compound	symmetry	system	theory	remark	result
AuNi$_{3}$C	Pm-3m, no. 221	N incorporated on the C sublattice (NC), 1 in every 7 substituted	HSE12	-	M$_{tot}$ per cell 17.94 μB; largest atomic spin magnetic moment 0.891 μB
chalcopyrite ZnSiP$_{2}$	I-42d, no. 122	Rh incorporated on the Zn sublattice (RhZn), 1 in every 8 substituted	r2SCAN+D3(BJ)	doubtful	M$_{tot}$ per cell 0.333 μB; largest atomic spin magnetic moment 0.104 μB
Ca$_{4}$O$_{3}$F$_{2}$	C2/m, no. 12	Cl incorporated on the O sublattice (ClO) (6-fold site), 1 in every 9 substituted	r2SCAN meta-GGA	doubtful: two programs disagree under PBEsol	M$_{tot}$ per cell 1 μB
Zn$_{2}$CdMg$_{2}$S$_{5}$	I-4m2, no. 119	As incorporated on the S sublattice (AsS) (next to 2 Cd and 2 Mg), 1 in every 25 substituted	DFT (PBEsol)	-	M$_{tot}$ per cell 1 μB; largest atomic spin magnetic moment 0.326 μB
hexagonal GaYO$_{3}$	P6$_{3}$cm, no. 185	Mn incorporated on the Ga sublattice (MnGa), 1 in every 6 substituted	r2SCAN meta-GGA	-	M$_{tot}$ per cell 4 μB; largest atomic spin magnetic moment 3.377 μB
La$_{2}$RbCsO$_{4}$	P-6m2, no. 187	Sr incorporated on the La sublattice (SrLa), 1 in every 8 substituted	DFT (PBEsol)	-	M$_{tot}$ per cell 1 μB; largest atomic spin magnetic moment 0.122 μB
Al$_{4}$GaP$_{2}$As$_{3}$	Imm2, no. 44	neutral vacancy on the P sublattice (VP) (next to 4 Al), 30-atom supercell	vdW-DF-C09	doubtful	M$_{tot}$ per cell 0.495 μB; largest atomic spin magnetic moment 0.080 μB
Sn$_{5}$Cu$_{4}$Au$_{2}$Pd	P3m1, no. 156	Mn incorporated on the Cu sublattice (MnCu) (site 1 of 4), 1 in every 12 substituted	r2SCAN+rVV10	doubtful	M$_{tot}$ per cell 3.392 μB
SnWO5	C2	Al substituting for Sn, 1 in 4	optB86b-vdW	-	M$_{tot}$ per cell 1 μB; largest atomic spin magnetic moment 0.547 μB
Rb2MgFeH6	P-3m1	neutral Fe interstitial, 60-atom cell	SCAN+rVV10	-	M$_{tot}$ per cell 4 μB; largest atomic spin magnetic moment 2.745 μB
ZrBr$_{2}$I$_{2}$	P-1, no. 2	neutral vacancy on the Br sublattice (VBr), 30-atom supercell	r2SCAN+rVV10	-	M$_{tot}$ per cell 1 μB; largest atomic spin magnetic moment 0.328 μB
MgSn2O5	Cmc21	neutral Sn vacancy (site 2 of 2), 32-atom cell	DFT (PBEsol)	doubtful: the cell isn't fully relaxed	M$_{tot}$ per cell 2 μB; largest atomic spin magnetic moment 0.547 μB